{"formula": "orthorhombic LaAu", "sg": "Cmcm", "xc": "r²SCAN", "electronic DOS in a window of about ±0.2 eV centered on the Fermi energy [states/eV per atom]": 0.637, "mean Fermi velocity ⟨vF⟩ [10⁵ m/s]": 4.909}
{"formula": "monoclinic InGaAl₂N₄", "sg": "Pm", "xc": "PBE0@PBE", "calculated electronic band gap [eV]": 3.4}
{"formula": "tetragonal WSi2", "sg": "I4/mmm", "case": "(110) surface, 6.8 Å film", "xc": "AM05", "electronic DOS in a window of about ±0.2 eV centered on the Fermi energy [states/eV per atom]": 0.676}
{"formula": "PtSTe", "sg": "P-3m1", "case": "neutral Pt vacancy (next to 6 Te), 24-atom cell", "xc": "r2SCAN+D3(BJ)", "average outward movement of the atoms coordinating the defect site [Å]": -0.098, "maximum displacement of a host atom from its unrelaxed position [Å]": 0.705}
{"formula": "MgGa2GeN4", "sg": "I-4", "case": "Zn substituting for Ga (site 2 of 2), 1 in 10", "xc": "GGA-PBEsol", "energy of substitution [eV]": 2.4}
{"formula": "orthorhombic TiTaAl₆", "sg": "Cmmm", "case": "neutral V_{Ta}, 32-atom cell", "xc": "LDA", "average outward movement of the atoms coordinating the defect site [Å]": -0.012, "maximum displacement of a host atom from its unrelaxed position [Å]": 0.128}
{"formula": "iron monoaluminide", "case": "(110) slab, about 8 Å thick, with Co for the outermost Al", "xc": "r²SCAN", "electronic DOS in a window of about ±0.2 eV centered on the Fermi energy [states/eV per atom]": 0.784, "spin polarization around the Fermi energy [%]": -58.39, "highest spin magnetic moment among all atomic sites [μB]": 2.988}
{"formula": "rock-salt potassium iodide", "case": "(001) slab, 10.5 Å film", "xc": "GGA-PBEsol", "conduction band minimum below the vacuum level [eV]": 1.7, "lab value": "KI (Fm-3m): electron affinity = 1.1 eV"}
{"formula": "orthorhombic NbWGe₂Si₂", "sg": "Amm2", "xc": "GGA-PBEsol", "remark": "doubtful: it includes the strain energy of another functional's geometry", "formation energy from the elements [eV/atom]": -0.3}
{"formula": "tetragonal PZT 50/50", "sg": "P4mm", "xc": "mBJ", "calculated electronic band gap [eV]": 3.2}
{"formula": "MgHg3ZnTe5", "sg": "Imm2", "case": "neutral Zn-on-Hg antisite (site 3 of 3), 30-atom cell, from the pure elements", "xc": "r2SCAN+rVV10", "remark": "doubtful: it includes the strain energy of another functional's geometry", "E_f [eV]": -0.8}
{"formula": "orthorhombic HfZrTi₂VN₅", "sg": "Imm2", "xc": "vdW-DF-cx", "remark": "doubtful: it includes the strain energy of another functional's geometry", "Zr₂Ti₂VN₅–Hf₂Ti₂VN₅ mixing energy (Imm2 endmembers as reference) [meV per atom]": -0.714}
{"formula": "cubic LiAgTe", "sg": "F4̄3m", "case": "(110) slab, 9.2 Å film", "xc": "HSE06@PBE", "ionization potential [eV]": 4.8}
{"formula": "YSb", "sg": "F-43m", "case": "Ca substituting for Y, 1 in 16", "xc": "SevenNet-l3i5 (machine-learned potential)", "energy of substitution [eV]": -0.7}
{"formula": "HfGeO4", "sg": "I41/a", "case": "(001) surface, 5.3 Å film", "xc": "revPBE", "ionization potential [eV]": 7.1}
{"formula": "TaVO5", "sg": "Pnma", "case": "Ti substituting for V, 1 in 4", "xc": "WC", "calculated ε(lowest unoccupied) − ε(highest occupied) [eV]": 0.000}